[SevenNet-l3i5 (machine-learned potential)] Fe₅Ir (101) surface [P4/mmm], 10.7 Å film: surface energy = 2.24 J/m2
[HSE06] Ca₂Ir₂InSn₃ (010) surface [Cm], 6.5 Å film (remark: doubtful): density of states within about 0.2 eV of the Fermi level = 0.539 states/eV per atom
[rev-vdW-DF2] Na₂PtI₆ [R-3], two-dimensional crystal, 1 layer: electron affinity = 5.03 eV
[HISS+SOC] Au₃Sb₂ (010) surface [Pbam], 8.4 Å film (remark: doubtful): work function = 4.81 eV